Computed values

1. AlGe₂AsO₈ (Cmmm): r2SCAN+rVV10 mass density 5.72 g/cc, E_coh per atom 5.21 eV/atom
2. Hg₃O₂Cl₂ (P2₁/c): r2SCAN+rVV10 mass density 7.90 g/cc, energy above the convex hull of competing phases 42 meV/atom, E_coh per atom 2.11 eV/atom [experiment: density = 8.53 g/cm³ (black monoclinic)]
3. Li3Zn4NbS8 (P-4), (110) surface: r2SCAN (remark: may be polar) specific surface energy 0.58 J m-2
4. MgZnGaBr₇ (Cc), (110) surface plane: r2SCAN (remark: perhaps lowered by a distortion) specific surface energy 0.13 J m-2
5. MoRu₃ (P6₃/mmc): r2SCAN mass density 11.86 g/cc, energy above the convex hull of competing phases -20 meV/atom, E_coh per atom 6.18 eV/atom, Fermi-level density of states 0.98 per eV per atom
6. MnAl₃₀GeO₄₈ (P1), element: Mn: r2SCAN electric field gradient Vzz at the Mn site 4.22 10²¹ V/m², manganese quadrupole asymmetry parameter 0.40, magnitude of eQV_zz/h for ⁵⁵Mn 33.64 MHz, ν_NQR (⁵⁵Mn, highest-frequency line) 9.80 MHz
7. potassium metazirconate (C2/m): HSE06 calculated band-gap energy 5.68 eV
8. Sn₃Ge₂₀ (Pm3̄n): HSE06 calculated band-gap energy 1.73 eV